{"formula": "4H-SiC", "case": "Ge(Si)–H(i) center, 4H polytype, charge +1, Cs symmetry, local vibrational mode: the 2nd highest of 2, a bend or wag of H across its bond to C", "xc": "r2SCAN meta-GGA", "harmonic wavenumber [cm-1]": 1041, "harmonic wavenumber (³⁰Si in place of ²⁸Si at a Si 1.78 Å from the defect's H) [cm-1]": 1037}